Calculated properties

crystal & symmetry & system & method & remark & result \\
\hline
NbCdI4 & C2/m & +2.25% shear strain between [001] and [010] & LDA & - & DOS within ~0.2 eV of E$_F$ 0.671 states/eV per atom; elastic strain energy 1.021 meV per atom; τ 0.469 GPa \\
ZrNb$_3$Ru & R3m & - & r2SCAN & - & unit-cell parameter a 4.650 Å; unit cell dimension c 14.08 Å; mass density 8.898 g cm⁻³; mean nearest-neighbour (NN) spacing 2.761 Å \\
minium (lead tetroxide) & - & -3.6% uniaxial strain along [110] & PBEsol & - & directionally averaged hole effective mass (harmonic mean) 0.977 m_e; elastic strain energy 5.337 meV per atom; uniaxial stress (tension positive) -2.385 GPa \\
silver cyanide (AgCN) & R3m & -1% biaxial strain in the (11-20) plane & r²SCAN+D3(BJ) & doubtful: it relaxed to a cell whose proportions differ from the given one's by over 8% & directionally averaged hole effective mass (harmonic mean) 1.334 m_e; elastic strain energy 2.627 meV per atom; mean in-plane stress (negative in compression) -2.431 GPa \\
MgCuSSe & R3m & - & r2SCAN & - & formation enthalpy -0.80 eV per atom \\
B$_2$PN & I$\bar{4}$2d & - & HSE06 & - & theoretical E$_g$ 3.33 eV \\
GeSi$_8$C$_3$ & P3m1 & - & PET-OMAD-S (machine-learned potential) & - & shear modulus (VRH average) 56.72 GPa; modulus of elasticity (Hill average) 145.7 GPa; C$_{11}$ 153.0 GPa; C$_{12}$ 61.92 GPa; C$_{13}$ 87.97 GPa; C$_{33}$ 292.8 GPa \\
MgAg$_2$MnO$_4$ & P2/m & -2.25% biaxial strain in the (001) plane, other dimensions held & PBEsol & doubtful: the gap is so narrow that the bands may be crossed or inverted & theoretical E$_g$ 0.09 eV \\
silicon monoselenide (SiSe) & P6$_3$mc & - & r²SCAN+rVV10 & - & volume per atom 26.1 Å³/atom \\
WNi$_2$Si$_2$ & I4/mmm & - & SevenNet-0 (machine-learned potential) & - & C$_{11}$ 88.94 GPa; C$_{12}$ 262.6 GPa; C$_{13}$ 196.1 GPa; C$_{33}$ 309.9 GPa; C$_{44}$ 14.70 GPa \\
HfWS$_4$ & C2/m & - & LDA & - & volume per atom 18.0 Å³/atom \\
Mg$_2$MoO$_5$ & Cmcm & - & SCAN & - & theoretical E$_g$ 2.04 eV \\
Zr$_2$V$_2$B$_3$ & C2/m & on the lattice of Zr2V2C3 & r2SCAN & - & mean nearest-neighbour (NN) spacing 2.105 Å; mean distance between the B site and its first-shell neighbors 2.184 Å \\
C$_{18}$H$_8$N$_4$O$_2$ & C2/m & at 2 GPa & SG4 & doubtful & average electron effective mass 1.40 m_e \\
MoAlO$_2$ & R$\bar{3}$m & at 8 GPa & r2SCAN & - & theoretical E$_g$ 0.00 eV \\
InGa3P2Sb2 & Cmm2 & on the lattice of InAl3P2Sb2 & r2SCAN & - & bulk modulus B$_0$ 61 GPa \\